Formula	Space group	Case	Functional	Remark	Result
HfTiIn	P4/nmm, no. 129	-	hybrid DFT (HSE06)	-	calculated Eg 0.0 eV
CuScCl₄	I4̄, no. 82	-	DFT (PBEsol)	doubtful: it relaxed to a cell whose proportions differ from the given one's by over 8%	V/N 26 Å^3/atom
WIr₃	Pm3̄m, no. 221	-	PET-OMAD-S (machine-learned potential)	-	bulk modulus B 343 GPa
Mg₂Co₃Ga	R3̄m, no. 166	-	DFT (PBEsol)	without LO-TO splitting	maximum zone-center phonon frequency (no LO-TO splitting) 345 cm-1
SnBi₂Se₂Te₂	R3m, no. 160	+1.6% (0001) biaxial strain	r2SCAN+rVV10	-	lowest optical phonon frequency at Γ (imaginary shown as negative) 29.57 cm-1
Cd5Hg3S8	P3m1	-3% biaxial strain in the (0001) plane, other dimensions held	hybrid DFT (HSE06)	-	calculated Eg (direct) 1.296 eV; elastic strain energy 20.71 meV/atom; mean in-plane stress σ∥ (positive = tensile) -4.553 GPa
Li₄NBr	R3̄m, no. 166	-	DFT (PBEsol)	-	conduction-band effective mass 0.39 m₀
Zr₄CuGaC₂	P6̄m2, no. 187	same cell size and shape as Ti₄CuGaC₂	hybrid DFT (HSE06)	-	average DOS within approximately ±0.2 eV of the Fermi level 0.315 states/eV per atom
YAu4Ag2	I4/mmm	-	DFT (PBEsol)	-	V/N 19 Å^3/atom
MoCu₂	C2/c, no. 15	-	DFT (PBEsol)	-	lowest optical phonon frequency at Γ (imaginary shown as negative) 96.25 cm-1; electron-phonon interaction constant lambda 0.502; electronic mean free path ℓ at 300 K 3.300 nm
SnPt₂S₂Te₄	C2/m, no. 12	-	HSE06+D3(BJ)	-	calculated Eg 0.0 eV
Zn5S4Se	R3m	-	mTASK	-	conduction-band effective mass 0.23 m₀